1. CrRh5V2 (space group Amm2): WC (remark: not the ground state) electronic density of states near the Fermi level (within about 0.4 eV) 0.954 states/eV per atom, spin polarisation of the electronic states near the Fermi level -4.33 %, largest local magnetic moment (spin contribution) 1.853 μB
2. ordered Hf0.5Ti0.5Ir2Zn (space group P4/mmm), V_Zn⁰ (site 1 of 2), supercell of 32 atoms: r2SCAN+SOC electronic density of states near the Fermi level (within about 0.4 eV) 0.238 states/eV per atom